Simulation summary

the reaction SiH3CH3* → SiH2CH3* + H* on Si-terminated PtSi(011) (axes b < a < c) precovered with 4.4 PF3 per nm², 1.58 nm² cell by harmonic transition-state theory on optB88-vdW//rev-vdW-DF2 (remark: the same calculation in rev-vdW-DF2 missed its lab check on clean surfaces' barriers; the layer rearranges into a lower form than its reference; the layer has a lower arrangement that the search missed; counts from the reactant's rearranged layer; the search may have missed a lower arrangement of the layer) -> decadic logarithm of the forward rate coefficient in s⁻¹ at 200 °C 3.7, decadic logarithm of the forward rate coefficient in s⁻¹ at 300 °C 5.0, decadic logarithm of the forward rate coefficient in s⁻¹ at 400 °C 5.8
wurtzite GaN [P63mc], Ca on Ga's site next to Mn on Ga's site, net spin 4 μB at charge -1 and 5 μB at charge -2 by HISS (remark: the pair isn't bound at some charges; such values missed their lab check) -> photoluminescence linewidth at 0 K for recombination of a valence-band hole with the defect in charge state -2 0.45 eV
a-SiO2 on a-InGaZnO4 (model 2), Cu on Ga's site with added H (charge -1; 3.7 Å into the amorphous InGaZnO4 from the interface; nearest its centre are Cu at 1.0 Å, H at 1.0 Å and O at 1.9 Å) in a stack by PBEsol on HSE06 geometries (remark: atoms' shifts narrowly missed their lab check; one small model of the interface; includes a wider rearrangement of the stack; a lower structure may be missing) -> initial-state O 1s XPS shift produced by the defect at a single atomic site 1.9 Å from its center 0.39 eV, initial-state O 1s XPS shift produced by the defect at a single atomic site 2.0 Å from its center 0.71 eV, initial-state O 1s XPS shift produced by the defect at a single atomic site 2.2 Å from its center 0.38 eV, initial-state Ga 2p XPS shift produced by the defect at a single atomic site 2.7 Å from its center 0.19 eV, initial-state O 1s XPS shift produced by the defect at a single atomic site 2.8 Å from its center 0.27 eV, initial-state Zn 2p XPS shift produced by the defect at a single atomic site 2.9 Å from its center 0.11 eV
grain boundary diffusion of Co along the Σ5 (210)[001] symmetric tilt grain boundary in fcc Ir by DFT (PBEsol) (remark: the same calculation in r2SCAN missed its lab check) -> energy difference between substitutional Co and the most stable state of Co there 0.00 eV, substitutional cobalt–iridium vacancy pair energy relative to the most stable cobalt state there 1.38 eV, ΔE of the Co interstitial or interstitialcy vs. the most stable Co configuration there 0.52 eV
reaction cod* → cyclo[CH2CH2CHCHCH2CHCHCH]* + H* on Al/Cu-terminated θ-CuAl2(101), cod: 1,5-cyclooctadiene by RPBE//rev-vdW-DF2 (remark: not checked against measurements) -> energy of reaction with all species adsorbed separately 0.26 eV
a-InGaZnO4 obtained at a quenching rate of 270 K ps⁻¹, Zn atom (bonded to 4 O; 3.72 Å from the defect) at an O vacancy with one H 4.0 Å away (charge -1; as H on metal; the missing O was bonded to 2 In and 1 Ga; the metals nearest to the vacant site are Zn at 1.7 Å, In at 2.0 Å, In at 2.5 Å, Zn at 3.0 Å and Ga at 3.5 Å) by r2SCAN meta-GGA (remark: such values missed their lab check; a learned potential made the glass; it may ionize in a larger cell; metals trap two of the electrons, and in HSE06 such forms are almost never as stable as charge +1) -> QCC C_Q for Zn-67 -19.4 MHz, electric field gradient asymmetry parameter 0.83
baddeleyite-type HfO2, complex of Sr at the Hf position and Ta at the Hf position, charge -2, spin 1/2, about C1 symmetry, nucleus: Ta with 7 O at 1.94 to 2.29 Å, part of the defect and with the most spin by HSE06 hybrid DFT (remark: transition-metal guests' couplings missed their lab check; much of the isotropic part may be the PAW potential's error; the PAW potential made test molecules' isotropic parts too large; the orbital term is left out, and may be large; the isotropic part lacks core polarization; in a test radical the isotropic part was over 25% off the all-electron value) -> A(¹⁸¹Ta) principal component (smallest in magnitude) -362 MHz, intermediate-magnitude principal value of the ¹⁸¹Ta hyperfine coupling tensor -412 MHz, ¹⁸¹Ta A-tensor principal component with the largest absolute value -601 MHz
ZrSiO4 [I4_1/amd], Re at the Zr position by r2SCAN with HSE06 band edges -> zero-phonon line for electron capture in charge state +1 3.29 eV, relaxation energy for electron capture in charge state +1 1.56 eV, ⟨ħω⟩ (e⁻ capture, initial q = +1) 64 meV, S (Huang–Rhys, lower bound) for e⁻ capture at q = +1 24.3, configuration-coordinate crossing-point barrier for electron capture by the +1 charge state 0.48 eV, full width at half maximum of the emission band at 300 K for electron capture at charge +1 0.81 eV
reaction Al(C2H5)* + H* → Al* + C2H6* on Al/Cu-terminated η2-CuAl(001) (axes b < c < a) by harmonic transition-state theory on optB88-vdW//rev-vdW-DF2 (remark: the same calculation in rev-vdW-DF2 missed its lab check on barriers; a lower minimum lies just before the saddle) -> log₁₀(k1/s⁻¹), forward step, per site with θ = 1 for each adsorbed reactant, T = 200 °C -1.9, log₁₀(k1/s⁻¹), forward step, per site with θ = 1 for each adsorbed reactant, T = 300 °C 0.6, log₁₀(k1/s⁻¹), forward step, per site with θ = 1 for each adsorbed reactant, T = 400 °C 2.4
the reaction CuCl* + Si(CH3)3* → Cu* + SiCl(CH3)3* on Cu(111) by RPBE//rev-vdW-DF2 (remark: this method puts whole depositions too far uphill) -> energy of reaction with all species adsorbed separately -0.25 eV
Sc at the coincidence interface of Cu(111) with bcc Ta(110), one solute per 0.78 nm² of interface, lattice-matched at 14:10 surface cells with a 10.2° twist, mismatch strain of 3.1% and -2.7% taken up by Ta by r2SCAN meta-GGA (remark: this method missed its lab check; an idealized interface, with no sites tried inside the Ta; the conductor would break within itself first) -> change in ideal work of separation per segregant atom, Rice-Wang thermodynamic model, segregant on the Ta fracture surface (negative if embrittling) 0.29 eV, areal change in interface separation energy caused by the solute, solute left on the Ta surface 0.06 J/m^2
α-cristobalite SiO2(101) with 4.9 single silanols per nm², surface O atom (bonded to Si, and to Mo of the adsorbate; 0.3 Å below the adsorbate-free surface's top heavy atom) beside the adsorbed product of the step O-MoCl4* + H2O2 → O-MoCl3(OOH)* + HCl (earlier: MoCl5 binds at O-H and loses Cl as HCl), coverage 0.61 per nm² by r2SCAN ΔSCF on r2SCAN+rVV10 geometries (remark: its lab check passed, but had no case like this; the product may have lower forms) -> binding energy Eb of the oxygen 1s level with respect to the vacuum level of the surface without adsorbates (calibrated to one measured line) 537.91 eV, O 1s binding energy shift relative to the substrate peak -0.06 eV, initial-state part of BE(O 1s) − BE(substrate O 1s) 1.15 eV, final-state relaxation term in BE(O 1s) − BE(substrate O 1s) -1.21 eV
CaMgSi2O6 in non-crystalline form, one H2O molecule, at one supercell's bottleneck, with a closest H–O contact of 1.24 Å and its centre 1.51 Å from the nearest atom of the empty host by transition-state theory on r2SCAN+rVV10 (remark: not checked against measurements; a learned potential made the glass; bonds of the glass change; may hold only below about 10^-7 Pa; for the intact gas, which may also react with the glass; the gas reacts beyond the saddle; a lower path may be missing; uncertain by an order of magnitude or more; a real film may be far more permeable) -> base-10 logarithm of the gas permeability of that cell in mol/(m·s·Pa) at 25 °C in the dilute limit -28.6
GaSb [F-43m], isotropic in-plane tensile strain, (111) orientation, out-of-plane lattice spacing optimized by DFT (PBEsol) (remark: not checked against measurements) -> theoretical biaxial strength at the first true-stress peak 9.15 GPa, biaxial engineering strain ε_peak corresponding to the peak stress 20 %
wurtzite ZnO [P6_3mc], Al in an interstitial position, defect charge of +3 by r2SCAN meta-GGA (remark: rough, as an atom is too loosely held to be harmonic; its structure depends on the supercell's size) -> k_stretch(Al–O) for the nearest O 16.7 eV/Å², Al–O stretching force constant for the 2nd to 3rd nearest O atoms 12.5 eV/Å², k_stretch(Al–O) for the 4th nearest O 10.6 eV/Å², k_stretch(Al–Zn) for the nearest Zn 4.6 eV/Å²
cubic GaAs, complex of B at the Ga position and a Ga vacancy, charge -1, spin 1, about Cs symmetry, nucleus: As with 1 B at 2.12 Å and 2 Ga at 2.50 Å, with the most spin by HSE06 hybrid DFT (remark: the isotropic part lacks core polarization; in a test radical the isotropic part was over 25% off the all-electron value) -> ⁷⁵As hyperfine principal component A1 (ordered by increasing magnitude) 95.9 MHz, arsenic-75 hyperfine tensor eigenvalue with the middle absolute value 103 MHz, principal HFCC A(⁷⁵As), greatest in magnitude 303 MHz
diamond cubic Si [Fd-3m], Se on Si's site next to interstitial H, in its lowest form at each charge by r2SCAN meta-GGA -> relaxation volume ΔV_rel of the 0 charge state 8.5 Å^3, slope of the defect formation energy versus biaxial strain in the (001) plane (tensile positive) for charge state 0 -65 meV/%, minimum ∂E_form/∂ε over orientations, uniaxial tension along [110] with lateral relaxation, charge state 0 -31 meV/%, highest slope of formation energy vs. tensile strain among defect orientations, uniaxial stress along [110], charge 0 -30 meV/%
wurtzite InN [P63mc], Zr on In's site, charge +1, no free-carrier scattering, 1e20 defects/cm³ by PBEsol (partly with r2SCAN force constants) + T-matrix and Boltzmann transport (remark: the same calculation in r2SCAN missed its lab check on dopants that give free carriers; the defect's scattering is probably a little low; the host's gap nearly or wholly closes in this functional) -> average phonon-defect scattering rate at 0.5 THz 0.0075 ns⁻¹, average phonon-defect scattering rate at 1 THz 0.12 ns⁻¹, average phonon-defect scattering rate at 1.5 THz 0.59 ns⁻¹, average phonon-defect scattering rate at 2 THz 1.9 ns⁻¹, average phonon-defect scattering rate at 3 THz 12 ns⁻¹, average phonon-defect scattering rate at 4 THz 34 ns⁻¹
bare TiN(100), I atom (bonded to Ti of the surface; one of 4 alike) of intact adsorbed SiI4, coverage 0.86 per nm² by RPBE ΔSCF on r2SCAN+rVV10 geometries (remark: not checked against measurements; partly dissociated, with a bond stretched by over 18%; at best metastable, as a reacted form is lower) -> I 3d5/2 BE shift (after adding the work function of the surface without adsorbates, reference: I attached to Si in SiI4 vapor) -4.67 eV
diamond-cubic Ge [Fd-3m], Bi on Ge's site next to a vacancy of Ge, at the measured lattice, charge -2, spin 1/2, about Cs symmetry, nucleus: Bi with 4 Ge at 2.73 to 3.20 Å, part of the defect, 3.29 Å from the atom with the most spin by HSE06 hybrid DFT (remark: probably depends on the cell's size; sensitive to the k-mesh; the isotropic part lacks core polarization) -> ²⁰⁹Bi isotropic hyperfine coupling constant A_iso -33.8 MHz, anisotropic ²⁰⁹Bi hyperfine constant b (A∥ = a + 2b) 4.27 MHz
polar orthorhombic ZrO2 (Pca2₁) with N on 3.12% of anion sites, charge-compensated by vacancies on 1.56% of O sites, (111) film, 0% biaxial, Zr32O61N2 cell, coherent reversal (tetragonal pathway) by r2SCAN meta-GGA (remark: not checked against measurements) -> activation barrier for ferroelectric switching 32.9 meV per formula unit, ΔE between final and initial polarization states, E_final − E_initial, with dopants kept on their original sites 11.4 meV per formula unit, Psp (half the switching charge along c) 47.3 μC/cm²
an extra Ni atom in amorphous Y2O3, charge -1, Fermi level at mid-gap, mean over cells' lowest sites by HSE06 on r2SCAN geometries (remark: not checked against measurements; a learned potential made the glass; charge or spin leaves the guest in some cells; the glass settled further in some cells) -> solution energy relative to an isolated Ni atom -0.38 eV
hydroxylated α-Al2O3(1-102), with 4.1 terminal OH and 4.1 bridging OH per nm², ordered monolayer of the aminosilane C10H17NSi (O-H* + R-SiMe2(NMe2) → O-SiMe2R* + HNMe2, R = phenyl), 2.05 molecules per nm², 1 per cell by r2SCAN+rVV10 on rev-vdW-DF2 geometries (remark: not checked against measurements) -> average reaction energy per adsorbate (uncoated surface and gas as reference, negative = favourable) -1.43 eV
perovskite BaTiO3 with 1 La for Ba and 1 K for Ba in 8 formula units, lowest arrangement found, stress-free, space group Cm, pseudocubic axes a ≤ b ≤ c, single domain at 0 K and fixed strain by DFT (PBEsol) (remark: the same calculation in r2SCAN+rVV10 missed its lab check; seems to include a switch that may be irreversible; the cell is polar, so this may be a frozen ferroelectric's response) -> ΔD/(ε0 ΔE) along b between E = ±1 MV/cm 280, ΔPb at 1 MV/cm (stiffer polarity) 6.10 μC/cm², energy storage density at 1 MV/cm along b, in the stiffer direction 2.79 J/cm³, induced polarisation along the b axis at 1 MV/cm (softer polarity) 43.22 μC/cm², ESD at 1 MV/cm along b (softer bias polarity) 4.85 J/cm³